Ba5In4Te4S7 (space group Imm2) by r2SCAN and r2SCAN+rVV10 -> na 2.547, refractive index nb (E ∥ b) 2.384, index of refraction for c-polarized light 2.342
Au2PtMg3 (space group P4/mmm, tetragonal) by PBEsol+SOC -> phonon energy at 50% accumulation of the 77 K electrical resistivity 6.6 meV
CuAlSiSe4 (space group I-4), holes by r2SCAN+SOC -> Seebeck coefficient S at T = 900 K and doping concentration 1e+18 cm⁻³ 837 μV/K, Seebeck coefficient S at T = 900 K and doping concentration 1e+19 cm⁻³ 638 μV/K, Seebeck coefficient S at T = 900 K and doping concentration 1e+20 cm⁻³ 440 μV/K, Seebeck coefficient S at T = 900 K and doping concentration 1e+21 cm⁻³ 240 μV/K
clinopyroxene MgCaGe2O6, at 300 K by r2SCAN -> phonon thermal conductivity 5.7 W/m·K, monoisotopic lattice thermal conductivity 5.8 W/m·K, lattice thermal conductivity of a polycrystal with 100 nm grains 4.2 W/m·K, phononic thermal diffusivity 2.2 mm²/s, ρc_v 2.56 MJ/(m³ K), heat-capacity-weighted anharmonic linewidth (% of frequency) 1.7
AlSr2NaP3 (space group C2/m, monoclinic), at 600 K by r2SCAN -> phononic part of the thermal conductivity for heat flow along the crystallographic a axis 0.69 W/m·K, b-direction phonon thermal conductivity kph 0.80 W/m·K, phonon thermal conductivity parallel to c 0.71 W/m·K
ZnNi4Zr (space group F-43m, cubic) by r2SCAN -> total e–ph coupling constant 0.24, share of the total EPC constant due to the three lowest-frequency phonon branches 33 %, Tc 0.00 K, anisotropic Tc 0.00 K, renormalized Sommerfeld coefficient γ0(1 + λep) 9.8 mJ/(K² mol of formula units), density of states at the Fermi level for both spins 0.55 per eV per atom
Ga3CuLa (space group I4mm, tetragonal) by r2SCAN -> phonon energy at 50% accumulation of the 77 K electrical resistivity 12 meV
LiSr3OsO6 (space group R-3c) by r2SCAN -> root-mean-square displacement of oxygen along the c axis at 298 K 0.090 Å, root-mean-square displacement of oxygen perpendicular to the c axis at 298 K 0.089 Å